Computed values

1. Pb8STe7 (P-1), Sb substituting for Pb (site 2 of 4), 1 in 16: r2SCAN+rVV10 substitutional energy 1.65 eV
2. In1 N4 Sc2 Y1 (Cmmm, #65): r2SCAN a-axis length 6.509 angstrom, unit cell dimension b 9.366 angstrom, lattice parameter c 3.295 angstrom
3. Cd2 O1 Te1 (I-42d, #122): PBEsol formation energy -0.63 eV atom⁻¹
4. Cl6 Hg1 Pt1 (C2/m, #12): r2SCAN+D3(BJ) hole effective mass (harmonic mean over directions) 1.791 m0
5. Cu2MoCl6 (R3), sheet, 1 layer: r2SCAN+D3(BJ) energy of cleavage 0.31 J/m²
6. La4YSe5 (I4/mmm): LDA average DOS within approximately ±0.4 eV of the Fermi level 0.513 states/eV per atom
7. Mo2 S6 Sr1 (C2/m, #12): PET-OMAD-S (machine-learned potential) volume 22.8 A^3/atom
8. L12 CrPd3: PBEsol a-axis length 3.845 angstrom
9. Ge3 Si2 (I-4m2, #119), neutral point defect V_{Si} (site 1 of 2), 30-atom supercell: r2SCAN calculated HOMO-LUMO energy gap ΔEHL 0.000 eV
10. wolframite InTaO4(001) surface (P2/c, #13), 7.8-Å-thick slab: PBEsol electron affinity 3.98 eV
11. LaPtIn3 (I4mm), Hg substituting for In (9-fold site), 1 in 15: BEEF-vdW average DOS within approximately ±0.4 eV of the Fermi level 0.521 states/eV per atom
12. Cu1 Mg1 O2 (Cmme, #67), neutral point defect V_{Mg}, 32 atoms per supercell, pure elements as reference: SevenNet-l3i5 (machine-learned potential) formation enthalpy 5.29 eV
13. Ge2 Hf3 (P4/mbm, #127), point defect Pt_{Ge}, 1 in every 12 substituted: SevenNet-l3i5 (machine-learned potential) substitutional energy -0.30 eV
14. Au1 V2 (Fmmm, #69): PET-OMat-S (machine-learned potential) B0 168 GPa
15. Co1 Si1 Ti1 (P4/nmm, #129), neutral point defect Si_{Co}, 24-atom supercell: PBEsol average DOS within approximately ±0.4 eV of the Fermi level 0.629 states/eV per atom
16. Hg1 Mg2 S4 Zn1 (P3m1, #156): r2SCAN+SOC hole effective mass (harmonic mean over directions) 0.501 m0
17. Ge1 Ru3 Si2 Ta3 (P-62m, #189): PBEsol average DOS within approximately ±0.4 eV of the Fermi level 0.609 states/eV per atom, G_VRH 109.7 GPa, E_VRH 287.8 GPa, stiffness matrix element C11 410.4 GPa, stiffness matrix element C12 178.4 GPa, stiffness matrix element C13 193.9 GPa
18. tetragonal SrRuO3 (I4/mcm, #140), point defect Zr_{Sr}, 1 in every 8 substituted: PBEsol average DOS within approximately ±0.4 eV of the Fermi level 0.576 states/eV per atom, spin polarization near the Fermi level -27.12 %, total spin moment per cell 11.7 μB, largest single-site spin moment (m_max) 0.877 μB
19. tr6-CaSi2, point defect Sr_{Ca}, 1 in every 8 substituted: HSE06 (remark: doubtful: it includes the strain energy of another functional's geometry) substitutional energy 0.11 eV
20. Fe1 H6 Mg1 Rb2 (P-3m1, #164): LAK electron band mass 1.41 m0
21. Au1 Rh3 Y2 (R-3m, #166), point defect Pd_{Au}, 1 in every 4 substituted: LDA average DOS within approximately ±0.4 eV of the Fermi level 0.796 states/eV per atom
22. Br1 Cl1 Pb1(010) surface (Pnma, #62), 9.1-Å-thick slab: HISS (remark: doubtful: it includes the strain energy of another functional's geometry) surface formation energy 0.09 J/m²
23. Ga1 Si3 Y3(010) surface (Imm2, #44), 10.4-Å-thick slab: r2SCAN calculated E_gap 0.00 eV
24. α-BeO, point defect Ge_{Be}, 1 in every 36 substituted: PBEsol substitutional energy 7.59 eV